When M-type GdTaO4 (C2/c) is calculated with r2SCAN (on a learned potential's structures, which DFT didn't relax again where its forces were small, with any size correction from that potential's own relaxations) (remark: here with no correction for the supercell's size), the V_O hopping barrier E_mig for the easiest percolating pathway is 0.64 eV.
We ran r2SCAN (on a learned potential's structures, which DFT didn't relax again where its forces were small, with any size correction from that potential's own relaxations) on Ruddlesden–Popper Ba3O7Sn2 and found that its V_O hopping barrier E_mig for the easiest percolating pathway is 0.81 eV.
We ran r2SCAN+U (on a learned potential's structures, which DFT didn't relax again where its forces were small, with any size correction from that potential's own relaxations) on orthorhombic FeLaO3 (Pnma, #62) (ion: O, by: vacancy, directions: 1) and found that its V_O hopping barrier E_mig for the easiest percolating pathway is 0.57 eV.
We ran r2SCAN (on a learned potential's structures, which DFT didn't relax again where its forces were small, with any size correction from that potential's own relaxations) on Mn2O16Ta4Zn3 (P1, #1) (remark: here with no correction for the supercell's size) and found that its V_O hopping barrier E_mig for the easiest percolating pathway is 1.39 eV.